First-principles data

HSE06-D3(BJ)//r2SCAN+rVV10 predicts that the etch step (*Si)2(*SiH)SiBr + HBr(g) → (*Si)2SiBr2 + *SiH2 (HBr breaking the Si-Si dimer bond) on Si(100)-2×1 with the dangling bond of every dimer atom saturated by one H (supercell cross-section 1.18 nm²) (remark: its k-points omit Γ, so the gap may be too wide) has a theoretical thin-slab energy gap before the reaction step, taking surface states into account of 2.10 eV, a vacuum-aligned HOMO level of the starting slab of -5.72 eV, a position of the slab's lowest empty level prior to reaction, with the vacuum level set to zero of -3.61 eV, a theoretical thin-slab band gap including surface states after the reaction step and removal of any gaseous product of 2.16 eV, a position of the slab's highest occupied electronic level after the step and loss of any gaseous product (vacuum level set to zero) of -5.67 eV and an E<sub>LUMO</sub> of the reacted slab (E<sub>vac</sub> = 0, any gas product removed) of -3.51 eV.

HSE06-D3(BJ)//r2SCAN+rVV10 predicts that the etch step (*O)2Si(OH)2 + H2O(g) + H2O(g) → (*O)Si(OH)3 + *OH + H2O(g) (H2O breaking the Si-O back bond, with a second H2O as the proton's relay; once the site has reacted with 1 H2O) on amorphous SiO2 with 4.1 OH per nm² (at the Si that starts bonded to O at 1.62, O at 1.63, O at 1.63 and O at 1.64 Å, whose 1.63 Å bond breaks, 1.45 nm² cell) (remark: one patch of a glass that a learned potential made; one site of one small amorphous model; the surface is metastable, as it has a lower form) has a theoretical thin-slab energy gap before the reaction step, taking surface states into account of 7.13 eV, a vacuum-aligned HOMO level of the starting slab of -8.86 eV, a position of the slab's lowest empty level prior to reaction, with the vacuum level set to zero of -1.73 eV, a theoretical band gap of the thin slab at the transition state, including surface states of 6.76 eV, a theoretical thin-slab band gap including surface states after the reaction step and removal of any gaseous product of 7.25 eV and a position of the slab's highest occupied electronic level after the step and loss of any gaseous product (vacuum level set to zero) of -8.81 eV.